DFT results

According to PBE0-D3(BJ), gaseous [Hf(SH)4]2 has a shortest Hf-S bond length (center to ligand) of 2.413 angstrom, a maximum Hf-S distance between the central atom and its ligands of 2.836 angstrom, an intrinsic atomic orbital charge on the central Hf of 1.04 e, a Bader partial charge on the Hf centre of 2.26 e and a distance between the two central atoms of 3.492 angstrom.
According to ωB97X-D3(BJ), gaseous Hf(SMe)4⁻ (doublet, anion of: tetrakis(methanethiolato)hafnium) has a minimum center–ligand bond length r(Hf–S) of 2.457 angstrom, a longest center-to-ligand Hf–S distance of 2.462 angstrom, a smallest S–Hf–S bond angle of 103 ° and a ∠(S–Hf–S)_max of 119 °.